First-principles data

bare tungsten(110) versus amorphous SiO2, OH coverage 4.1 nm⁻², initial uptake of methoxo(methyl)bis(methylcyclopentadienyl)hafnium after the inhibitor bis(dimethylamino)dimethylsilane (100 Pa; a layer with a one-molecule gap in each cell wherever it stays), precursor partial pressure 10 Pa by transition-state theory on r²SCAN+rVV10 (no better than guessing on published processes) (remark: this method missed its lab check on sticking probabilities; first steps on ideal surfaces, not a film's selectivity; one patch of a glass that a learned potential made; the reference surface relaxed to a lower form; the slab has a lower form; this approach missed its lab check on selectivity; uptake on SiO2 may be too high; uptake on W(110) may be too low) -> log10(R_W(110)/R_SiO2) for uptake at 150 °C 6.3